Computed values

Calculations on a freestanding sheet of HfZrPtSe6 (Cm, monoclinic) (2-layer-thick film) with optB86b-vdW yield a computed E_g^dir of 0.652 eV.
With r2SCAN+SOC, we obtain for Cs substituting for Ba in Ba2Pd4CuSn3 (P-4m2) (1 in 8) a density of states N(E) averaged over approximately E_F ± 0.4 eV of 0.544 states/eV per atom.
With r2SCAN meta-GGA, we obtain for a neutral Cu-on-Sb antisite in CuSbF6 (Fm-3m) (32-atom cell) (remark: doubtful) a density of states N(E) averaged over approximately E_F ± 0.4 eV of 0.177 states/eV per atom, a DOS spin polarization near E_F of -97.45 % and a total magnetic moment per cell of 4 Bohr magnetons.
With r2SCAN meta-GGA, we obtain for W7Ag(010) (Cmmm, orthorhombic) (film thickness 6.6 Å) a surface energy σ of 3.13 J/m².
With HSE06 hybrid DFT, we obtain for YGaO3 (R-3c, rhombohedral) a V/N of 10.9 Å³ per atom.
With BEEF-vdW, we obtain for MoVPt2Se8 (P2, monoclinic) a density of states N(E) averaged over approximately E_F ± 0.4 eV of 0.368 states/eV per atom, a DOS spin polarization near E_F of -14.35 % and a largest single-site spin moment (m_max) of 1.098 Bohr magnetons.
With r2SCAN meta-GGA, we obtain for MgSc4Ag(110) (P4/mmm, tetragonal) (film thickness 9.2 Å) a density of states N(E) averaged over approximately E_F ± 0.2 eV of 1.379 states/eV per atom.
With r2SCAN meta-GGA, we obtain for a (11-20) film of BaLaAu4 (about 7 Å thick (on the ordered crystal's own axes), with Ag for the outermost Au) a workfunction of 3.32 eV.
With WC, we obtain for MgTe(100) (P42/mnm, tetragonal) (film thickness 7.8 Å) an electron affinity χ of 3.17 eV.
Calculations on Bi_Te (site 1 of 5) in Cd6STe5 (P3m1, trigonal) (1 out of 15) with r2SCAN meta-GGA (remark: doubtful: the moment doesn't fit the electron count, so bands are partly filled on this k-mesh) yield a total magnetic moment per cell of 0.556 Bohr magnetons and a largest single-site spin moment (m_max) of 0.145 Bohr magnetons.
With r2SCAN meta-GGA, we obtain for BaSrCdAs2(100) (Cmc21, orthorhombic) (film thickness 9.0 Å) a computed VBM–CBM gap of 0.90 eV.
Calculations on Lu3ScIn2F14 (Imm2, orthorhombic) with DFT (PBEsol) yield a V/N of 15.7 Å³ per atom.